Relaxed structures from a DFT study of AlEt3 adsorbed on bare bixbyite In2O3(111)

They can include metastable forms and reference structures, such as a clean host or a free molecule. Learned potentials proposed many of the starting structures, and made any amorphous part.

A slab (AlC6H15In48O72), relaxed in r2SCAN+rVV10 with the first 40 atoms held:
142
Lattice="14.3236 0 0 -7.1618 12.4046 0 0 0 29" pbc="T T F"
O -0.072 6.263 5
O 1.769 9.211 5
O -1.705 9.331 5
O 3.417 6.011 5.369
O -3.668 6.436 5.37
O 0.243 12.359 5.369
O 10.505 0.03 5.508
O 8.788 2.981 5.468
O 1.933 3.287 5.507
O 5.347 3.3 5.468
O 7.343 6.12 5.468
O 9.039 9.083 5.508
In -0.003 8.268 5.784
In 6.966 1.944 5.857
In 9.152 5.06 5.857
In 5.36 5.396 5.857
In -1.804 5.543 5.966
In 3.259 8.071 5.965
In -1.462 11.191 5.966
In 10.611 2.016 6.104
In 3.6 2.203 6.105
In 1.517 5.307 6.093
In 7.268 8.181 6.105
In -3.327 8.433 6.094
In 1.802 11.065 6.093
In 0.326 2.225 6.333
In -5.4 11.005 6.333
In 5.066 11.575 6.333
O 1.904 0.682 6.372
O 12.775 1.308 6.37
O 6.798 10.41 6.373
O 5.116 0.781 6.595
O 11.085 4.04 6.595
O 5.277 7.579 6.595
O -0.346 4.232 6.854
O 3.665 9.989 6.854
O -3.326 10.585 6.854
O 1.596 7.308 7.069
O -1.633 7.364 7.07
O 0.03 10.133 7.069
O 5.46 5.039 7.948
O 7.218 2.192 7.958
O 8.803 5.146 7.954
O 10.522 1.817 8.235
O 3.47 2.38 8.233
O 7.489 8.208 8.228
O 1.924 4.866 8.373
O -3.906 8.292 8.368
O 1.978 11.655 8.362
O 0.308 2.001 8.475
O -5.596 11.139 8.472
O 5.285 11.68 8.463
In 5.606 7.126 8.745
In 2.043 0.827 8.833
In 5.346 1.285 8.755
In 12.585 1.36 8.814
In 10.523 3.984 8.755
In 6.851 10.219 8.833
In 7.154 4.129 8.969
In -0.007 4.156 8.989
In -3.579 10.331 8.979
In 3.582 10.343 8.966
In 1.739 6.915 9.124
In -2.039 7.432 9.129
In 0.303 10.459 9.114
In 8.714 1.142 9.193
In 3.792 4.279 9.179
In 8.963 6.977 9.165
O -0.316 6.268 9.518
O 1.882 9.022 9.453
O -1.568 9.536 9.489
O -1.937 3.399 9.594
O 5.183 9.032 9.581
O -3.256 12.375 9.585
O 6.828 0.062 9.717
O 10.833 5.871 9.714
O 3.826 6.447 9.686
O 5.511 3.108 9.986
O 8.861 3.211 9.984
O 7.094 6.065 9.977
O 1.625 0.916 10.884
O 12.72 0.936 10.862
O 7.126 10.544 10.885
O 0.293 4.068 11.145
O -3.836 10.081 11.106
O 3.5 10.691 11.086
O 3.224 4.223 11.326
O 9.154 7.518 11.302
O 9.034 0.686 11.36
O 1.624 6.981 11.424
O -1.917 7.542 11.511
In 2.108 9.109 11.589
In -1.771 9.648 11.629
O 0.354 10.241 11.597
In -0.266 6.087 11.701
In 7.047 0.08 11.847
In -1.524 2.919 11.807
In 10.659 6.134 11.819
In 3.719 6.263 11.813
In 5.356 9.61 11.862
In -3.836 12.245 11.856
In 11.053 0.192 11.982
In 1.79 2.739 11.991
In 8.616 9.49 11.989
In 8.946 2.879 12.082
In 5.155 3.207 12.083
In 7.329 6.334 12.077
In 7.16 12.4 12.164
O -1.885 11.587 12.44
O 6.968 2.149 12.477
O -2.054 4.932 12.496
O 8.952 4.981 12.461
O 5.518 5.287 12.471
O 3.819 8.246 12.451
O 3.651 1.84 12.592
O 10.9 2.259 12.555
O 6.913 8.32 12.599
O 0.053 2.002 12.946
O -5.458 11.349 12.953
O 5.385 11.468 12.953
H 1.897 5.061 13.435
H 0.632 7.246 13.793
H -3.88 7.137 13.909
H -1.611 8.608 13.931
C 0.236 6.286 14.145
Al -1.732 5.48 14.202
C 1.39 5.3 14.379
C -2.995 7.022 14.569
C -2.348 8.408 14.724
H -3.065 9.234 14.734
H 1.033 4.352 14.789
H 10.722 3.11 14.945
H -1.096 3.178 15.104
H 2.152 5.693 15.058
H -0.148 6.59 15.138
C -1.696 4.01 15.496
H -3.492 6.76 15.513
H -1.78 8.473 15.655
C 11.22 3.495 15.839
H 10.585 4.282 16.256
H -1.184 4.323 16.416
H 11.243 2.68 16.569

A slab (AlC6H15In48O72), relaxed in r2SCAN+rVV10 with the first 40 atoms held:
142
Lattice="14.3236 0 0 -7.1618 12.4046 0 0 0 29" pbc="T T F"
O -0.072 6.263 5
O 1.769 9.211 5
O -1.705 9.331 5
O 3.417 6.011 5.369
O -3.668 6.436 5.37
O 0.243 12.359 5.369
O 10.505 0.03 5.508
O 8.788 2.981 5.468
O 1.933 3.287 5.507
O 5.347 3.3 5.468
O 7.343 6.12 5.468
O 9.039 9.083 5.508
In -0.003 8.268 5.784
In 6.966 1.944 5.857
In 9.152 5.06 5.857
In 5.36 5.396 5.857
In -1.804 5.543 5.966
In 3.259 8.071 5.965
In -1.462 11.191 5.966
In 10.611 2.016 6.104
In 3.6 2.203 6.105
In 1.517 5.307 6.093
In 7.268 8.181 6.105
In -3.327 8.433 6.094
In 1.802 11.065 6.093
In 0.326 2.225 6.333
In -5.4 11.005 6.333
In 5.066 11.575 6.333
O 1.904 0.682 6.372
O 12.775 1.308 6.37
O 6.798 10.41 6.373
O 5.116 0.781 6.595
O 11.085 4.04 6.595
O 5.277 7.579 6.595
O -0.346 4.232 6.854
O 3.665 9.989 6.854
O -3.326 10.585 6.854
O 1.596 7.308 7.069
O -1.633 7.364 7.07
O 0.03 10.133 7.069
O 7.213 2.205 7.953
O 5.451 5.049 7.955
O 8.808 5.163 7.953
O 10.523 1.815 8.235
O 3.467 2.386 8.231
O 7.49 8.202 8.232
O 1.925 4.865 8.372
O -3.913 8.296 8.367
O 1.979 11.644 8.362
O 0.289 1.974 8.477
O -5.595 11.137 8.467
O 5.285 11.678 8.47
In 5.6 7.118 8.747
In 2.044 0.825 8.814
In 5.345 1.29 8.753
In 10.532 3.986 8.754
In 6.855 10.215 8.809
In 12.566 1.337 8.889
In -0.007 4.126 8.978
In 7.157 4.141 8.966
In -3.577 10.335 8.972
In 3.578 10.355 8.983
In 1.736 6.913 9.12
In -2.047 7.442 9.119
In 0.31 10.456 9.118
In 8.71 1.153 9.169
In 3.787 4.279 9.188
In 8.975 6.976 9.189
O -0.312 6.276 9.482
O 1.894 9.002 9.49
O -1.567 9.531 9.477
O -1.937 3.377 9.606
O 5.181 9.028 9.56
O -3.259 12.378 9.574
O 6.815 0.059 9.695
O 10.856 5.878 9.711
O 3.8 6.451 9.707
O 5.509 3.117 9.984
O 8.86 3.247 9.971
O 7.097 6.076 9.984
O 1.63 0.913 10.862
O 7.116 10.544 10.868
O 12.655 0.894 10.959
O 0.335 4.035 11.099
O -3.833 10.09 11.091
O 3.542 10.694 11.124
O 9.022 0.726 11.272
O 3.23 4.222 11.347
O 9.209 7.492 11.339
In -0.328 6.044 11.62
O 1.544 6.968 11.581
O -1.906 7.589 11.573
In 2.102 9.114 11.629
In -1.756 9.669 11.612
O 0.369 10.27 11.553
In 7.064 0.089 11.83
In 10.723 6.068 11.843
In 3.698 6.238 11.837
In 5.372 9.548 11.782
In -3.826 12.244 11.842
In -1.546 2.957 11.87
In 1.795 2.73 11.98
In 8.629 9.483 11.972
In 0.021 0.009 12.111
In 10.949 0.192 12.118
In 8.941 2.895 12.067
In 5.165 3.205 12.087
In 7.352 6.32 12.086
O -1.935 4.989 12.446
O 3.833 8.223 12.402
O -1.872 11.594 12.428
O 6.973 2.151 12.475
O 8.968 4.985 12.479
O 5.528 5.284 12.471
O 3.657 1.832 12.573
O 10.874 2.307 12.572
O 6.928 8.311 12.569
O 0.06 1.995 12.931
O -5.46 11.348 12.923
O 5.492 11.355 13.022
H 9.127 0.141 13.592
H 2.229 10.906 14.09
C 2.632 11.924 14.208
H 2.814 8.709 14.649
Al 4.721 11.45 14.664
H 12.744 1.439 15.03
H 5.277 8.999 14.985
H -6.674 12.333 15.047
C 4.575 9.661 15.514
C 9.526 0.022 15.646
C 12.769 0.518 15.628
C 3.227 8.943 15.636
H 9.832 1.064 15.748
C -0.09 0.17 15.945
H 1.303 12.351 15.899
H 3.307 7.989 16.169
H 2.485 9.542 16.171
H 0.438 0.99 16.442
H 2.914 11.858 16.401
H 5.007 9.769 16.518
H 12.25 0.762 16.562
H 7.142 11.703 16.603

A slab (AlC6H15In48O72), relaxed in r2SCAN+rVV10 with the first 40 atoms held:
142
Lattice="14.3236 0 0 -7.1618 12.4046 0 0 0 29" pbc="T T F"
O -0.072 6.263 5
O 1.769 9.211 5
O -1.705 9.331 5
O 3.417 6.011 5.369
O -3.668 6.436 5.37
O 0.243 12.359 5.369
O 10.505 0.03 5.508
O 8.788 2.981 5.468
O 1.933 3.287 5.507
O 5.347 3.3 5.468
O 7.343 6.12 5.468
O 9.039 9.083 5.508
In -0.003 8.268 5.784
In 6.966 1.944 5.857
In 9.152 5.06 5.857
In 5.36 5.396 5.857
In -1.804 5.543 5.966
In 3.259 8.071 5.965
In -1.462 11.191 5.966
In 10.611 2.016 6.104
In 3.6 2.203 6.105
In 1.517 5.307 6.093
In 7.268 8.181 6.105
In -3.327 8.433 6.094
In 1.802 11.065 6.093
In 0.326 2.225 6.333
In -5.4 11.005 6.333
In 5.066 11.575 6.333
O 1.904 0.682 6.372
O 12.775 1.308 6.37
O 6.798 10.41 6.373
O 5.116 0.781 6.595
O 11.085 4.04 6.595
O 5.277 7.579 6.595
O -0.346 4.232 6.854
O 3.665 9.989 6.854
O -3.326 10.585 6.854
O 1.596 7.308 7.069
O -1.633 7.364 7.07
O 0.03 10.133 7.069
O 7.224 2.194 7.954
O 5.442 5.045 7.952
O 8.8 5.142 7.953
O 10.519 1.805 8.227
O 3.476 2.391 8.227
O 7.486 8.206 8.239
O 1.928 4.867 8.368
O -3.92 8.298 8.369
O 1.984 11.636 8.375
O 0.308 1.993 8.463
O -5.599 11.148 8.471
O 5.32 11.661 8.486
In 5.36 1.293 8.742
In 10.527 3.981 8.749
In 2.052 0.836 8.783
In 12.581 1.358 8.8
In 5.604 7.13 8.757
In 6.902 10.206 8.933
In -0.009 4.139 8.969
In 7.154 4.125 8.964
In -3.611 10.325 8.994
In 3.594 10.334 8.979
In 1.735 6.909 9.119
In -2.054 7.448 9.12
In 0.299 10.449 9.12
In 8.72 1.136 9.187
In 3.792 4.288 9.185
In 8.963 6.965 9.178
O -0.314 6.277 9.466
O 1.879 8.997 9.481
O -1.594 9.554 9.491
O -1.936 3.388 9.575
O 5.215 9.045 9.623
O -3.247 12.384 9.551
O 6.834 0.065 9.709
O 10.862 5.864 9.685
O 3.803 6.471 9.712
O 5.508 3.104 9.984
O 8.866 3.204 9.983
O 7.072 6.039 9.969
O 1.631 0.906 10.835
O 12.707 0.956 10.85
O 7.294 10.47 11.02
O 0.32 4.035 11.093
O -3.891 10.166 11.145
O 3.495 10.671 11.101
O 9.049 0.681 11.35
O 3.218 4.23 11.327
O 9.175 7.42 11.281
O -1.928 7.586 11.513
In -0.349 6.051 11.599
O 1.529 6.954 11.565
In 2.076 9.095 11.618
In -1.808 9.676 11.632
O 0.339 10.252 11.585
In 7.067 0.077 11.837
In -1.535 2.968 11.847
In 10.695 6.053 11.816
In 3.704 6.252 11.844
In -3.786 12.299 11.753
In 5.372 9.565 11.876
In 14.295 0.011 12.031
In 11.057 0.179 11.976
In 1.788 2.735 11.952
In 8.96 2.856 12.086
In 5.168 3.202 12.084
In 7.337 6.273 12.068
In 8.717 9.326 12.271
O -1.954 4.989 12.434
O -1.878 11.622 12.433
O 6.975 2.135 12.475
O 8.963 4.937 12.483
O 5.506 5.257 12.487
O 3.78 8.233 12.46
O 3.647 1.85 12.578
O 10.909 2.238 12.579
O 6.824 8.211 12.568
O 0.068 1.984 12.928
O 5.415 11.455 12.915
O -5.417 11.706 13.108
H -2.666 8.331 13.764
C -4.728 8.839 14.249
H -2.9 10.043 14.194
C -3.222 9.019 14.415
H 9.305 7.805 14.471
Al -5.391 11.983 14.825
H 6.579 9.86 14.943
H -2.858 12.302 14.941
H -5.273 9.431 14.996
H 6.509 12.4 15.235
H -2.88 8.801 15.433
C 3.476 0.094 15.631
H 3.462 1.188 15.735
C 7.236 11.781 15.776
C 6.664 10.36 15.911
H 5.663 10.369 16.351
H 7.291 9.729 16.547
H -6.992 12.237 16.769
H -3.348 10.768 16.93
C -3.422 11.857 17.001
H -2.491 12.211 17.453
H -4.225 12.072 17.709

A slab (AlC6H15In48O72), relaxed in r2SCAN+rVV10 with the first 40 atoms held:
142
Lattice="14.3236 0 0 -7.1618 12.4046 0 0 0 29" pbc="T T F"
O -0.072 6.263 5
O 1.769 9.211 5
O -1.705 9.331 5
O 3.417 6.011 5.369
O -3.668 6.436 5.37
O 0.243 12.359 5.369
O 10.505 0.03 5.508
O 8.788 2.981 5.468
O 1.933 3.287 5.507
O 5.347 3.3 5.468
O 7.343 6.12 5.468
O 9.039 9.083 5.508
In -0.003 8.268 5.784
In 6.966 1.944 5.857
In 9.152 5.06 5.857
In 5.36 5.396 5.857
In -1.804 5.543 5.966
In 3.259 8.071 5.965
In -1.462 11.191 5.966
In 10.611 2.016 6.104
In 3.6 2.203 6.105
In 1.517 5.307 6.093
In 7.268 8.181 6.105
In -3.327 8.433 6.094
In 1.802 11.065 6.093
In 0.326 2.225 6.333
In -5.4 11.005 6.333
In 5.066 11.575 6.333
O 1.904 0.682 6.372
O 12.775 1.308 6.37
O 6.798 10.41 6.373
O 5.116 0.781 6.595
O 11.085 4.04 6.595
O 5.277 7.579 6.595
O -0.346 4.232 6.854
O 3.665 9.989 6.854
O -3.326 10.585 6.854
O 1.596 7.308 7.069
O -1.633 7.364 7.07
O 0.03 10.133 7.069
O 7.227 2.201 7.966
O 5.452 5.055 7.964
O 8.79 5.173 7.958
O 10.521 1.824 8.248
O 3.47 2.383 8.249
O 7.486 8.199 8.236
O 1.925 4.862 8.411
O -3.909 8.29 8.39
O 1.974 11.642 8.384
O 0.307 1.996 8.491
O -5.595 11.143 8.481
O 5.288 11.687 8.501
In 5.36 1.292 8.745
In 10.486 4.016 8.716
In 2.049 0.824 8.785
In 12.576 1.368 8.764
In 5.593 7.128 8.752
In 6.85 10.197 8.777
In 0.025 4.13 8.981
In 7.157 4.142 8.974
In -3.581 10.319 8.973
In 3.566 10.328 8.975
In 1.739 6.918 9.119
In -2.04 7.418 9.122
In 0.292 10.458 9.117
In 8.711 1.146 9.193
In 3.812 4.292 9.183
In 8.962 6.979 9.19
O -1.944 3.445 9.504
O 1.86 8.993 9.519
O -1.581 9.519 9.522
O -0.302 6.225 9.566
O 5.189 9.042 9.601
O -3.267 12.379 9.584
O 6.817 0.064 9.737
O 10.847 5.876 9.746
O 3.795 6.472 9.727
O 5.524 3.117 9.992
O 8.87 3.234 10
O 7.087 6.078 10.007
O 1.587 0.904 10.896
O 12.756 1.09 10.907
O 7.187 10.498 10.85
O -3.868 10.13 11.147
O 3.503 10.693 11.106
O 0.242 3.842 11.296
O 3.239 4.249 11.333
O 9.18 7.503 11.338
O 9.052 0.714 11.352
In 12.516 3.127 11.619
O -1.916 7.586 11.634
O 0.363 10.277 11.622
In -0.324 6.057 11.702
O 1.55 6.941 11.653
In 2.081 9.105 11.654
In -1.746 9.656 11.661
In 5.348 9.584 11.841
In -3.744 12.257 11.761
In 7.073 0.078 11.869
In 1.912 2.727 11.936
In 10.694 6.126 11.875
In 3.704 6.271 11.863
In 7.119 12.344 11.896
In 11.038 0.205 11.972
In 8.636 9.449 11.99
In 8.919 2.905 12.102
In 5.226 3.24 12.085
In 7.337 6.338 12.107
O 3.724 1.825 12.494
O 6.981 2.139 12.523
O -1.97 5.019 12.497
O 8.965 4.997 12.512
O 5.52 5.308 12.514
O 3.816 8.258 12.47
O -1.873 11.583 12.473
O 10.878 2.271 12.606
O 6.931 8.351 12.631
O 5.444 11.508 12.871
O -5.463 11.424 13.007
O 0.763 1.49 13.594
H -0.93 2.679 13.919
H 1.077 4.153 14.143
C -0.039 2.325 14.457
Al -5.631 12.358 14.546
H 3.937 0.918 14.788
C 0.765 3.498 14.969
H -2.95 10.837 14.96
H -0.414 1.716 15.283
H 6.289 11.8 15.313
C 3.253 0.34 15.414
H 1.659 3.156 15.493
H 0.167 4.107 15.649
H 7.402 10.533 15.679
C 7.29 11.627 15.722
C -3.236 11.427 15.838
H 3.072 0.951 16.309
H -3.897 10.803 16.448
H -2.322 11.585 16.419
C -6.96 12.074 17.189
H 0.053 0.749 17.299
H -5.982 11.857 17.628
H 6.613 11.588 17.819
